DFT results

With DFT (PBEsol), we obtain for the tetragonal TaAs(100) surface [I4₁md] (6.9 Å thick) (remark: doubtful: it includes the strain energy of another functional's geometry) a surface energy σ of 2.47 J/m2. Calculations on Cu-site Ge (GeCu) in cubic NiCu [Pm-3m] (dopant: Ge, 25%) with DFT (PBE) yield a density of states within about 0.4 eV of the Fermi energy of 0.661 states/eV per atom.